DFT results

formula & symmetry & system & functional & remark & result & measured \\
\hline
PdPt3S8 & P-3m1 & - & DFT (LDA) & doubtful: it includes the strain energy of another functional's geometry & energy of mixing ΔE$_{mix}$ (reference states: PdS$_{2}$ and PtS$_{2}$, both in space group P-3m1) 5.783 meV atom⁻¹ & - \\
Ba2 F1 N2 & C2/c & -2% biaxial strain in the (001) plane & DFT-PBEsol & doubtful & energy difference ΔE with respect to the unstrained lattice 4.026 meV atom⁻¹ & - \\
Si1 Sn1 & P6$_{3}$mc & - & GFN1-xTB (tight binding) & - & min. optical phonon freq. at Γ (imag. as negative) 21.88 cm⁻¹ & - \\
As1 O4 Rb2 Tl1 & Imm2 & - & r2SCAN+D3(BJ)-ATM & doubtful & m$_{h}$* (harmonic average over directions) 1.435 m_e & - \\
Rb4 Se1 Te1 & R-3m & - & DFT (LDA) & doubtful: it includes the strain energy of another functional's geometry & ΔH$_{f}$ -1.0 eV atom⁻¹ & - \\
trigonal Se & - & -0.75% uniaxial strain along [1-100] & r2SCAN+D3(BJ) & doubtful: it relaxed to a cell whose proportions differ from the given one's by over 8%; without LO-TO splitting & highest Γ-point phonon frequency 234 cm⁻¹ & unstrained Se (trigonal, P3121): highest zone-centre phonon 237 cm⁻¹ (A1 mode, Raman scattering) \\
CsRbCd2P2 & P4mm & - & DFT-PBEsol & without LO-TO splitting & highest Γ-point phonon frequency 247 cm⁻¹ & - \\
Ga2 Si1 Zr1 & P4/mmm & - & DFT (LDA) & - & DOS within ~0.2 eV of E$_{F}$ 0.515 states/eV per atom & - \\